Task: estimate the r²SCAN result for Ca3OsN3 (Cmcm).
Answer: largest atomic moment 0.28 μB, magnetisation 0.00 T, size of the spin polarisation at Fermi level 0.00 % and lead of parallel spins over the best other order -33 meV per magnetic atom

Task: estimate the r²SCAN result for the (10-14) surface of BaPt3 (R-3m).
Answer: work function 3.90 eV

Q: What does HSE06 give for Bi₂KRb₂S₆Sc (P3̄m1, #164)?
A: The theoretical least direct gap is 2.65 eV.

Q: What does r²SCAN give for CrO₄V (Cmmm, #65)?
A: The bulk modulus is 250 GPa.
In experiments on CrO4V (CrO4V-type, Cmcm), the bulk modulus is 63 GPa.

Task: estimate the r2SCAN+rVV10 result for Be₁₃Cd₄Te₂₀Zn₃ (P4̄m2, #115).
Answer: bulk modulus 55 GPa

Task: estimate the Boltzmann equation in PET-OMat, on a structure that the potential relaxed and DFT didn't result for In₃Li₃Ni₄PbTi₄ (R3m, #160) (temperature: 300).
Answer: share of the lattice thermal conductivity that is tunnelling between modes at 300 K by the Boltzmann equation in a learned potential 4.19 %, share of the heat-carrying phonons' scattering that is by four-phonon collisions at 300 K by the Boltzmann equation in a learned potential 5.0 %, free path beyond which half of the heat is carried at 300 K by the Boltzmann equation in a learned potential 48.1 nm, lattice thermal conductivity along a at 300 K by the Boltzmann equation in a learned potential 4.71 W/(m K), lattice thermal conductivity along b at 300 K by the Boltzmann equation in a learned potential 4.71 W/(m K) and lattice thermal conductivity along c at 300 K by the Boltzmann equation in a learned potential 4.35 W/(m K)

Q: What does r2SCAN+U give for Ca₄CrO₁₂V₃ (P1̄, #2)?
A: The lead of parallel spins over the best other order is -12 meV per magnetic atom.

Q: What does phonons alone in r2SCAN, at 300 K give for AlB₂N₂Ti₂ (R3̄m, #166) (spin-orbit: if heavy)?
A: The phonon-limited resistivity at 300 K in r2SCAN, with any correction for spin-orbit coupling is 12.93 μΩ cm and the mean free path of electrons at 300 K in r2SCAN, with any correction for spin-orbit coupling is 13.0 nm.